1. (111) surface of copper, initially bare, with 9.1 oxygen atoms added per square nanometer, recoil ejection of CuO from the surface, kick along the outward normal to the group CuO as a whole with ligands that it shared with its neighbours, which has 6 Cu-Cu, 1 Cu-O and 2 O-Cu bonds to the surface and whose Cu lies 0.75 Å below the highest atom, 0.66 nm² cell at 0 K, one trajectory after a recoil of 11.09 eV: r²SCAN molecular dynamics (remark: may be off, as the trajectory didn't conserve energy well) pull-back force on CuO at 106.34 fs 0.57 eV/Å, pull-back force on CuO at 128.87 fs 0.14 eV/Å